compound, case, functional, remark, result
the reaction Al(CH3)3* → Al(CH3)2* + CH3* on Al/Rh-terminated RhAl(110) precovered with 7.9 CH3 per nm², 1.01 nm² cell, harmonic transition-state theory on rev-vdW-DF2, "this method missed its lab check on clean surfaces' barriers; the barrier may be too high, as the path starts above the reactants' lowest state", "log10(k_rev/s⁻¹) at 300 °C, per site at unit coverages 8.9; log₁₀ of the reaction probability per gas-surface collision at 300 °C, without blocking by the layer -17.0"
H₂* → 2 H* on Al-terminated RuAl(100) with 5.6 I atoms per nm² preadsorbed, 1.07 nm² cell, harmonic transition-state theory on optB88-vdW//rev-vdW-DF2, the same calculation in rev-vdW-DF2 missed its lab check on clean surfaces' barriers, "log10(k_rev/s⁻¹) at 300 °C, per site at unit coverages 3.2; log₁₀ of the reaction probability per gas-surface collision at 300 °C, without blocking by the layer -9.7"
surface reaction CH₃OH* → CH₃O* + H* over Ru(0001) at a chd coverage of 1.9 per nm², "1.59 nm² cell, chd: 1,3-cyclohexadiene", harmonic transition-state theory on RPBE//rev-vdW-DF2, -, "log10(k_rev/s⁻¹) at 300 °C, per site at unit coverages 3.8"
the reaction Al(CH3CH(CH2)CH3)(Cp)* → Al(Cp)* + CH3CH(CH2)CH3* on Al/Ir-terminated IrAl(110), -, harmonic transition-state theory on RPBE//rev-vdW-DF2, "the barrier may be far too high, as the top wasn't joined to the reactant; no saddle, as the path falls straight to the products", "log10(k_rev/s⁻¹) at 300 °C, per site at unit coverages 1.8"
SiH₂I₂* scission to SiH₂I* + I* on Si-terminated PtSi (011) (axis convention b < a < c) precovered by 15.8 Si nm⁻², 1.58 nm² cell, harmonic transition-state theory on rev-vdW-DF2, this method missed its lab check on clean surfaces' barriers; the surface itself rearranges; the layer rearranges into a lower form than its reference; the search may have missed a lower arrangement of the layer, "log10(k_rev/s⁻¹) at 300 °C, per site at unit coverages -1.7"
"cyclo[C(CH₃)(SiCl₃)CHCHCHCH]* + * → cyclo[C(CH₃)(SiCl₂)CHCHCHCH]* + Cl* on Si-terminated ZrSi₂(021), Miller indices referred to axes with c < a < b", -, harmonic transition-state theory on RPBE//rev-vdW-DF2, -, "log10(k_rev/s⁻¹) at 300 °C, per site at unit coverages -5.5; log10 of the reactive sticking coefficient at 300 °C -21.7"
the reaction SiCl3OH* → SiCl3* + OH* on Si-terminated tetragonal WSi2(112) precovered with 12.9 O per nm², 1.24 nm² cell, harmonic transition-state theory on r2SCAN+rVV10//rev-vdW-DF2, "the same calculation in rev-vdW-DF2 missed its lab check on clean surfaces' barriers; the surface itself rearranges; the layer rearranges into a higher form than its reference, and a lower one may exist; may include a further rebuilding of the surface; only an estimate, as no saddle converged", "log10(k_rev/s⁻¹) at 300 °C, per site at unit coverages -5.7"
the reaction Hf(NH3)CpCl3* → Hf(NH2)CpCl3* + H* on Hf/N-terminated HfN(100), -, harmonic transition-state theory on rev-vdW-DF2, "this method missed its lab check on barriers; the barrier may be far too high, as the path may not begin at the reactant's lowest pose", "log10(k_rev/s⁻¹) at 300 °C, per site at unit coverages -9.5"
elementary step MoCl₄(ads) + H(ads) → MoCl₃(ads) + HCl(ads) on the Si-terminated (110) surface of Mo₅Si₃, -, harmonic transition-state theory on optB88-vdW//rev-vdW-DF2, "the same calculation in rev-vdW-DF2 missed its lab check on barriers; the barrier may be far too high, as the path may not begin at the reactant's lowest pose; the path may not begin at the reactant's pose; only an estimate, as no saddle converged; further bonds break past the saddle", "log10(k_rev/s⁻¹) at 300 °C, per site at unit coverages -1.2"
Si₂H₆* dissociation to 2 SiH₃* on the Mo(321) surface covered with 3.6 N(CH₃)₂ per nm², 1.11 nm² cell, harmonic transition-state theory on optB88-vdW//rev-vdW-DF2, "the same calculation in rev-vdW-DF2 missed its lab check on clean surfaces' barriers; an adsorbed state may be short-lived; the layer rearranges into a higher form than its reference, and a lower one may exist; getting through the layer probably has a higher barrier; only an estimate, as no saddle converged", "log10(k_rev/s⁻¹) at 300 °C, per site at unit coverages -12.5"
the reaction RuCl4* + Si* → RuCl3* + SiCl* on Ru/Si-terminated CsCl-type RuSi(110) precovered with 14.4 Si per nm², 0.97 nm² cell, harmonic transition-state theory on r2SCAN+rVV10//rev-vdW-DF2, "the same calculation in rev-vdW-DF2 missed its lab check on clean surfaces' barriers; the surface itself rearranges; the layer rearranges into a higher form than its reference, and a lower one may exist; an adsorbed state may be short-lived; only an estimate, as no saddle converged", "log10(k_rev/s⁻¹) at 300 °C, per site at unit coverages -26.8"
reaction SiH3CH3* → CH3* + SiH3* on Ni-terminated δ-Ni2Si(100) (axes b < a < c) precovered with 2.9 PF3 per nm², 1.05 nm² cell, harmonic transition-state theory on RPBE//rev-vdW-DF2, "the layer rearranges into a higher form than its reference, and a lower one may exist; the barrier may be too high, as the path starts above the reactants' lowest state", "log10(k_rev/s⁻¹) at 300 °C, per site at unit coverages 2.1"
Al(CH₃)Cl₂* dissociation into AlCl₂* and CH₃* on Co(0001), -, harmonic transition-state theory on r2SCAN+rVV10//rev-vdW-DF2, "the same calculation in rev-vdW-DF2 missed its lab check on barriers; the barrier may be far too high, as the path may not begin at the reactant's lowest pose; no saddle, as the path falls straight to the products", "log10(k_rev/s⁻¹) at 300 °C, per site at unit coverages 9.7; log10 of the reactive sticking coefficient at 300 °C 0.0"
"SiH₂I₂* → SiH₂I* + I* on Nb-precovered, Si-terminated NbSi₂(101̄2) (16.9 Nb/nm²)", 1.53 nm² cell, harmonic transition-state theory on rev-vdW-DF2, "this method missed its lab check on clean surfaces' barriers; the surface itself rearranges; the layer rearranges into a lower form than its reference; an adsorbed state may be short-lived; the layer has a lower arrangement that the search missed; the layer is metastable; no saddle, as the path falls straight to the products; may be too fast, as any rise to the separated fragments isn't counted; a reactant or product has no intact minimum; further bonds break past the saddle", "log10(k_rev/s⁻¹) at 300 °C, per site at unit coverages -17.7"
N₂O* dissociation to NO* + N* on CO/Ir(111) with 7.8 CO species/nm², 1.03 nm² cell, harmonic transition-state theory on rev-vdW-DF2, "this method missed its lab check on clean surfaces' barriers; the barrier may be too high, as the path starts above the reactants' lowest state; the layer rearranges into a higher form than its reference, and a lower one may exist", "log10(k_rev/s⁻¹) at 300 °C, per site at unit coverages 0.1; log₁₀ of the reaction probability per gas-surface collision at 300 °C, without blocking by the layer -6.9"
reaction Ir(cyclo[CCHCHCHCH])* → Ir* + cyclo[CCHCHCHCH]* on Si-terminated IrSi(011) (axes b < a < c) precovered with 15.3 Si per nm², 1.57 nm² cell, harmonic transition-state theory on r2SCAN+rVV10//rev-vdW-DF2, the same calculation in rev-vdW-DF2 missed its lab check on clean surfaces' barriers; the surface itself rearranges; an adsorbed state may be short-lived; the saddle has no imaginary mode on a rigid slab; the layer is metastable, "log10(k_rev/s⁻¹) at 300 °C, per site at unit coverages -0.6"
HCOOH* dissociation to COOH* + H* on CO/Rh(211) with 9.4 CO species/nm², 1.07 nm² cell, harmonic transition-state theory on r2SCAN+rVV10//rev-vdW-DF2, "the same calculation in rev-vdW-DF2 missed its lab check on clean surfaces' barriers; the layer rearranges into a higher form than its reference, and a lower one may exist; the barrier may be too high, as the path starts above the reactants' lowest state; the slab's lower magnetic state isn't used", "log10(k_rev/s⁻¹) at 300 °C, per site at unit coverages 5.0"
the reaction SiH2Cl* → SiHCl* + H* on Sc/Si-terminated ScSi(010) (axes c < a < b), -, harmonic transition-state theory on optB88-vdW//rev-vdW-DF2, "the same calculation in rev-vdW-DF2 missed its lab check on barriers; a pose with a barely broken bond is lower; the barrier may be far too high, as the top wasn't joined to the reactant; no saddle, as the path falls straight to the products", "log10(k_rev/s⁻¹) at 300 °C, per site at unit coverages 9.4"
fragmentation SiH₃SiHSiH₃(a) → SiH₃SiH(a) + SiH₃(a) on (210)-oriented TiSi with silicon termination (axis convention b < c < a), -, harmonic transition-state theory on rev-vdW-DF2, this method missed its lab check on barriers, "log10(k_rev/s⁻¹) at 300 °C, per site at unit coverages 10.5"
the reaction Al(CH3)3* → Al(CH3)2* + CH3* on Al-terminated θ-CuAl2(001) precovered with 3.8 (Cp) per nm², 1.83 nm² cell, harmonic transition-state theory on RPBE//rev-vdW-DF2, "the surface itself rearranges; an adsorbed state may be short-lived; the barrier may be far too high, as the path may not begin at the reactant's lowest pose; the layer rearranges into a higher form than its reference, and a lower one may exist; the search may have missed a lower arrangement of the layer", "log10(k_rev/s⁻¹) at 300 °C, per site at unit coverages 7.3"
elementary step CoCl₂* → CoCl* + Cl* over Co/Si-terminated CoSi(100) with 20.5 Co adatoms per nm², 1.17 nm² cell, harmonic transition-state theory on RPBE//rev-vdW-DF2, -, "log10(k_rev/s⁻¹) at 300 °C, per site at unit coverages 10.7; log10 of the reactive sticking coefficient at 300 °C 0.0"
reaction Al(C2H5)(MeCp)* → Al(C2H5)* + (MeCp)* on Al-terminated D023-ZrAl3(110), -, harmonic transition-state theory on rev-vdW-DF2, "this method missed its lab check on barriers; no saddle, as the path falls straight to the products", "log10(k_rev/s⁻¹) at 300 °C, per site at unit coverages 10.1"
CN(a) → C(a) + N(a) over the Si/Ti-terminated Ti₅Si₃(0001) facet, -, harmonic transition-state theory on optB88-vdW//rev-vdW-DF2, the same calculation in rev-vdW-DF2 missed its lab check on barriers; the program warned about an electronic state; an adsorbed atom has sunk below the surface, "log10(k_rev/s⁻¹) at 300 °C, per site at unit coverages -45.8"
"SiHCl₃* → SiCl₃* + H* on N-precovered, Si-terminated Mo₃Si(110) (11.8 N/nm²)", 1.35 nm² cell, harmonic transition-state theory on rev-vdW-DF2, "this method missed its lab check on clean surfaces' barriers; the surface itself rearranges; the layer rearranges into a lower form than its reference; the layer rearranges into a higher form than its reference, and a lower one may exist; the layer has a lower arrangement that the search missed; counts from the reactant's rearranged layer; may include a further rebuilding of the surface", "log10(k_rev/s⁻¹) at 300 °C, per site at unit coverages -3.8"
surface step Si₃H₈* + Br* → SiH₃SiH₂SiH₂* + HBr* on the Si-terminated (112) surface of tetragonal MoSi₂ with 6.5 pre-adsorbed Br per nm², 1.24 nm² cell, harmonic transition-state theory on r2SCAN+rVV10//rev-vdW-DF2, "the same calculation in rev-vdW-DF2 missed its lab check on clean surfaces' barriers; the surface itself rearranges; the layer rearranges into a higher form than its reference, and a lower one may exist; the layer has a lower arrangement that the search missed; the barrier may be too high, as the path starts above the reactants' lowest state", "log10(k_rev/s⁻¹) at 300 °C, per site at unit coverages 0.2"
reaction of adsorbed MoO(NH₃)Cl₄ to form adsorbed MoO(HCl)(NH₂)Cl₃ at the molybdenum/nitrogen-terminated (001) face of beta-phase Mo₂N, -, harmonic transition-state theory on rev-vdW-DF2, this method missed its lab check on barriers, log₁₀ of the backward rate constant kb (s⁻¹) at 300 °C 10.6
the reaction Ta(NH3)F5* → Ta(NH2)(HF)F4* on N-terminated ε-TaN(10-11), -, harmonic transition-state theory on RPBE//rev-vdW-DF2, "the barrier may be far too high, as the path may not begin at the reactant's lowest pose; only an estimate, as no saddle converged", log₁₀ of the backward rate constant kb (s⁻¹) at 300 °C -0.3
reaction Co(acac)3* + H* → Co(acac)2* + Hacac* on Al/Co-terminated CoAl(110), "Hacac: acetylacetone (enol), acac: acetylacetonate", harmonic transition-state theory on r2SCAN+rVV10//rev-vdW-DF2, "the same calculation in rev-vdW-DF2 missed its lab check on barriers; the energy of spin polarization is rev-vdW-DF2's; the program warned about an electronic state; may be too high, as its change with spin is borrowed; DFT didn't follow the whole path; the slab's lower magnetic state isn't used", "log10(k_rev/s⁻¹) at 300 °C, per site at unit coverages -8.4"
the reaction CH2NC* → CH2* + CN* on Ni/Si-terminated NiSi(111), -, harmonic transition-state theory on r2SCAN+rVV10//rev-vdW-DF2, the same calculation in rev-vdW-DF2 missed its lab check on barriers; the surface itself rearranges, "log10(k_rev/s⁻¹) at 300 °C, per site at unit coverages -2.9"
reaction W(C₂H₅)Br₄* + H* → WBr₄* + C₂H₆* on the W(110) surface, -, harmonic transition-state theory on optB88-vdW//rev-vdW-DF2, "the same calculation in rev-vdW-DF2 missed its lab check on barriers; only an estimate, as no saddle converged; a reactant or product has no intact minimum", "log10(k_rev/s⁻¹) at 300 °C, per site at unit coverages -1.9"
TaF(ad) → Ta(ad) + F(ad) on the Si-terminated TaSi₂(101̄2) slab pre-dosed with 3.9 Cl per nm², 1.53 nm² cell, harmonic transition-state theory on optB88-vdW//rev-vdW-DF2, the same calculation in rev-vdW-DF2 missed its lab check on clean surfaces' barriers; an adsorbed state may be short-lived, "log10(k_rev/s⁻¹) at 300 °C, per site at unit coverages 10.9"
the reaction HCOOH* + F* → HCOO* + HF* on Pt(111), -, harmonic transition-state theory on RPBE//rev-vdW-DF2, -, "log10(k_rev/s⁻¹) at 300 °C, per site at unit coverages 6.2"